{"formula": "monoclinic MoScO4", "sg": "C2/m, monoclinic", "xc": "r2SCAN0", "net magnetization [μB per atom]": 0.00}
{"formula": "orthorhombic Zr6Hf3O", "sg": "Cmc2_1, orthorhombic", "case": "(001)-oriented surface", "xc": "DFT-r2SCAN", "surface energy γ [J/m²]": 1.90}
{"formula": "monoclinic Ni4B3", "case": "(11-2)-oriented surface, no spin", "xc": "RPBE", "workfunction [eV]": 4.78}
{"formula": "Sr2CuO4", "sg": "I4/mmm", "xc": "DFT-r2SCAN", "incompressibility [GPa]": 121}